DFT results

MnP-type PdSi in Pnma by rSCAN (remark: doubtful: the average over energy may be far from the value at the Fermi level itself, and can even change the other way) → average DOS within approximately ±0.4 eV of the Fermi level 0.246 states/eV per atom
Pd2CoNiGe2Si2 in Pm, 2 + 2 superlattice by PBE (remark: doubtful: the average over energy may be far from the value at the Fermi level itself, and can even change the other way) → average DOS within approximately ±0.4 eV of the Fermi level 0.312 states/eV per atom
NbWRe in Cmmm, 1 + 1 superlattice by PBEsol → average DOS within approximately ±0.4 eV of the Fermi level 0.562 states/eV per atom
TiMoSiGe in P-6m2, 2 + 2 superlattice by LDA → average DOS within approximately ±0.4 eV of the Fermi level 0.640 states/eV per atom